compound & space group & system & functional & remark & Voronoi spin population of the atom [electrons] \\
\hline
HfO2 & Pca21 & C on O's site next to F on O's site, charge +2, spin 1/2, on the O site with 3 Hf at a mean 2.10 Å and the O site with 3 Hf at a mean 2.10 Å, about C1 symmetry, nucleus: Hf with 7 O at 2.04 to 2.21 Å and 1 C at 2.85 Å, 2.85 Å from the atom with the most spin & DD-PBE0 on HSE06 geometries & the electron may be partly the host's own & 0.009 \\